DFT results

Crystal & Symmetry & Functional & Result \\
\hline
Fe3Ir & Fm-3m & r2SCAN & ε2 at 0.5 eV excluding the intraband (Drude) term 47; ε2 at 0.75 eV excluding the intraband (Drude) term 51; ε2 at 1 eV excluding the intraband (Drude) term 31; ε2 at 1.25 eV excluding the intraband (Drude) term 32; ε2 at 1.5 eV excluding the intraband (Drude) term 30; ε2 at 2 eV excluding the intraband (Drude) term 23 \\
GdIrO6Rb2 & Fm-3m, cubic & r2SCAN & ε2 at 3 eV excluding the intraband (Drude) term 1.2; ε2 at 5 eV excluding the intraband (Drude) term 0.25 \\
Ti3Ni2In3 & P-62m & r2SCAN & ε2 at 3 eV excluding the intraband (Drude) term 15; ε2 at 5 eV excluding the intraband (Drude) term 10 \\
Al4Cu & I4/m, tetragonal & r2SCAN & ε2 at 0.5 eV excluding the intraband (Drude) term 144; ε2 at 0.75 eV excluding the intraband (Drude) term 95; ε2 at 1 eV excluding the intraband (Drude) term 40; ε2 at 1.25 eV excluding the intraband (Drude) term 22; ε2 at 1.5 eV excluding the intraband (Drude) term 18; ε2 at 2 eV excluding the intraband (Drude) term 24 \\
MgPdSi2 & P21/m & r2SCAN & ε2 at 0.5 eV excluding the intraband (Drude) term 14; ε2 at 0.75 eV excluding the intraband (Drude) term 15; ε2 at 1 eV excluding the intraband (Drude) term 15; ε2 at 1.25 eV excluding the intraband (Drude) term 12; ε2 at 1.5 eV excluding the intraband (Drude) term 12; ε2 at 2 eV excluding the intraband (Drude) term 15 \\
Al4Ca2Pt3Zn & P-4m2, tetragonal & r2SCAN & ε2 at 0.5 eV excluding the intraband (Drude) term 78; ε2 at 0.75 eV excluding the intraband (Drude) term 50; ε2 at 1 eV excluding the intraband (Drude) term 46; ε2 at 1.25 eV excluding the intraband (Drude) term 37; ε2 at 1.5 eV excluding the intraband (Drude) term 21; ε2 at 2 eV excluding the intraband (Drude) term 14 \\
Pt3Rh & Pm-3m, cubic & r2SCAN & ε2 at 3 eV excluding the intraband (Drude) term 12; ε2 at 5 eV excluding the intraband (Drude) term 4.3 \\
BaMg8Sr3 & P3m1, trigonal & r2SCAN & ε2 at 3 eV excluding the intraband (Drude) term 5.5; ε2 at 5 eV excluding the intraband (Drude) term 1.9 \\
YRhSi & Pnma & r2SCAN & ε2 at 3 eV excluding the intraband (Drude) term 12; ε2 at 5 eV excluding the intraband (Drude) term 7.4 \\
Bi2CuZr6 & P-62m, hexagonal & r2SCAN & ε2 at 0.5 eV excluding the intraband (Drude) term 40; ε2 at 0.75 eV excluding the intraband (Drude) term 30; ε2 at 1 eV excluding the intraband (Drude) term 31; ε2 at 1.25 eV excluding the intraband (Drude) term 27; ε2 at 1.5 eV excluding the intraband (Drude) term 26; ε2 at 2 eV excluding the intraband (Drude) term 22 \\
La4BBrCl4 & C2/m & r2SCAN+rVV10 & ε2 at 0.5 eV excluding the intraband (Drude) term 6.4; ε2 at 0.75 eV excluding the intraband (Drude) term 1.6; ε2 at 1 eV excluding the intraband (Drude) term 3.1; ε2 at 1.25 eV excluding the intraband (Drude) term 6.3; ε2 at 1.5 eV excluding the intraband (Drude) term 6.1; ε2 at 2 eV excluding the intraband (Drude) term 3.3 \\
Ba2CuPdZn6 & Fm-3m, cubic & r2SCAN & ε2 at 3 eV excluding the intraband (Drude) term 10; ε2 at 5 eV excluding the intraband (Drude) term 5.0 \\
La2Zn3 & Fdd2, orthorhombic & r2SCAN & ε2 at 3 eV excluding the intraband (Drude) term 7.9; ε2 at 5 eV excluding the intraband (Drude) term 7.2 \\
LaCuSi3 & Cmmm & r2SCAN & ε2 at 0.5 eV excluding the intraband (Drude) term 77; ε2 at 0.75 eV excluding the intraband (Drude) term 50; ε2 at 1 eV excluding the intraband (Drude) term 33; ε2 at 1.25 eV excluding the intraband (Drude) term 25; ε2 at 1.5 eV excluding the intraband (Drude) term 24; ε2 at 2 eV excluding the intraband (Drude) term 18 \\
CuNiSn2 & P21/m, monoclinic & r2SCAN & ε2 at 0.5 eV excluding the intraband (Drude) term 81; ε2 at 0.75 eV excluding the intraband (Drude) term 69; ε2 at 1 eV excluding the intraband (Drude) term 59; ε2 at 1.25 eV excluding the intraband (Drude) term 35; ε2 at 1.5 eV excluding the intraband (Drude) term 25; ε2 at 2 eV excluding the intraband (Drude) term 22 \\
GaPdPt & Pnma, orthorhombic & r2SCAN & ε2 at 3 eV excluding the intraband (Drude) term 12; ε2 at 5 eV excluding the intraband (Drude) term 6.6 \\
In5RhY3 & P-62m, hexagonal & r2SCAN & ε2 at 0.5 eV excluding the intraband (Drude) term 39; ε2 at 0.75 eV excluding the intraband (Drude) term 32; ε2 at 1 eV excluding the intraband (Drude) term 26; ε2 at 1.25 eV excluding the intraband (Drude) term 18; ε2 at 1.5 eV excluding the intraband (Drude) term 18; ε2 at 2 eV excluding the intraband (Drude) term 23 \\
In3MgRhSc & Pmma, orthorhombic & r2SCAN & ε2 at 0.5 eV excluding the intraband (Drude) term 28; ε2 at 0.75 eV excluding the intraband (Drude) term 30; ε2 at 1 eV excluding the intraband (Drude) term 40; ε2 at 1.25 eV excluding the intraband (Drude) term 35; ε2 at 1.5 eV excluding the intraband (Drude) term 33; ε2 at 2 eV excluding the intraband (Drude) term 29 \\
Bi2O7Rh2 & Fd-3m, cubic & r2SCAN & ε2 at 3 eV excluding the intraband (Drude) term 4.6; ε2 at 5 eV excluding the intraband (Drude) term 11 \\
SrMg9Pt2 & I41/amd & r2SCAN & ε2 at 0.5 eV excluding the intraband (Drude) term 115; ε2 at 0.75 eV excluding the intraband (Drude) term 66; ε2 at 1 eV excluding the intraband (Drude) term 47; ε2 at 1.25 eV excluding the intraband (Drude) term 29; ε2 at 1.5 eV excluding the intraband (Drude) term 21; ε2 at 2 eV excluding the intraband (Drude) term 13 \\
Ba8IrPdPt2 & Cmmm & r2SCAN & ε2 at 3 eV excluding the intraband (Drude) term 6.8; ε2 at 5 eV excluding the intraband (Drude) term 3.4 \\
Al3Fe2Rh & P4/mmm, tetragonal & r2SCAN & ε2 at 3 eV excluding the intraband (Drude) term 11; ε2 at 5 eV excluding the intraband (Drude) term 8.3 \\
Li4MgPt2Zn & P-4m2 & r2SCAN & ε2 at 0.5 eV excluding the intraband (Drude) term 73; ε2 at 0.75 eV excluding the intraband (Drude) term 36; ε2 at 1 eV excluding the intraband (Drude) term 42; ε2 at 1.25 eV excluding the intraband (Drude) term 37; ε2 at 1.5 eV excluding the intraband (Drude) term 21; ε2 at 2 eV excluding the intraband (Drude) term 12 \\
Al2BaGaZn & I4mm, tetragonal & r2SCAN & ε2 at 3 eV excluding the intraband (Drude) term 18; ε2 at 5 eV excluding the intraband (Drude) term 5.7 \\